{"formula": "L12-ordered AgCu3", "case": "+2% biaxial strain in the (001) plane", "xc": "r²SCAN", "mean Fermi velocity [10⁵ m/s]": 9.069, "energy relative to the unstrained cell [meV/atom]": 3.495, "mean in-plane stress, positive in tension [GPa]": 2.090}
{"formula": "CdCl2 (cadmium chloride)", "sg": "#164", "xc": "optB88-vdW", "energy of formation [eV per atom]": -1.36, "expt.": "CdCl2 (C19, R-3m): formation enthalpy = -391.5 kJ/mol (298.15 K)"}
{"formula": "RuFe", "sg": "R-3m", "xc": "vdW-DF2", "remark": "not the ground state; doubtful: it includes the strain energy of another functional's geometry", "energy of formation [eV per atom]": 0.24}
{"formula": "BiMn2SbO6", "sg": "Cm", "xc": "SCAN", "remark": "doubtful: it includes the strain energy of another functional's geometry", "energy of formation [eV per atom]": -1.66}